We ran DFT-r2SCAN on the (001) surface of F₄Fr₅H in I4/m, #87 (d_slab = 12.3 Å) and found that its surface formation energy is 0.13 J/m2. We ran DFT (LDA) on the (010) surface of S₃Zr₂ in C2/m, #12 (d_slab = 5.4 Å) (remark: doubtful: it includes the strain energy of another functional's geometry) and found that its surface formation energy is 0.88 J/m2. We ran DFT-r2SCAN on the (100) surface of As₂O₈SiSr in C2/m, #12 (d_slab = 11.8 Å) and found that its surface formation energy is 2.08 J/m2. We ran TM on the (001) surface of Ca₂GeS₄ in Fddd, #70 (d_slab = 11.3 Å) (remark: doubtful: it includes the strain energy of another functional's geometry) and found that its surface formation energy is 0.49 J/m2. We ran DFT-r2SCAN on the (110) surface of Fe₄Hf₅Mo in P4/mmm, #123 (d_slab = 4.4 Å) and found that its surface formation energy is 2.34 J/m2. When the (010) surface of Hg₃STe₂ in Imm2, #44 (d_slab = 20.1 Å) is calculated with r²SCAN+rVV10 (remark: doubtful: it includes the strain energy of another functional's geometry), the surface formation energy is 0.24 J/m2. We ran MACE-MPA-0 (machine-learned potential) on the (110) surface of BaS₃V in Cmc2₁, #36 (d_slab = 23.0 Å) and found that its surface formation energy is 0.27 J/m2. We ran r²SCAN+rVV10 on the (101) surface of Fe₂GaTi₃ in P4/mmm, #123 (d_slab = 8.3 Å) (remark: doubtful: it includes the strain energy of another functional's geometry) and found that its surface formation energy is 2.65 J/m2. We ran DFT-r2SCAN on the (100) surface of AsGa₅N₂P₂ in Imm2, #44 (d_slab = 3.6 Å) and found that its surface formation energy is 0.64 J/m2. When the (110) surface of AlCu₂Y₃ in P4/mmm, #123 (d_slab = 7.3 Å) is calculated with r²SCAN+D3(BJ)-ATM, the surface formation energy is 1.35 J/m2. When the (101) surface of CuSb₂Yb in P4/nmm, #129 (d_slab = 11.7 Å) is calculated with DFT-HSE06 (remark: doubtful: it includes the strain energy of another functional's geometry), the surface formation energy is 0.58 J/m2. When the (112̄0) surface of GaMgZn in P6̄m2, #187 (d_slab = 10.8 Å) is calculated with DFT-HSE06 (remark: doubtful: it includes the strain energy of another functional's geometry), the surface formation energy is 0.78 J/m2.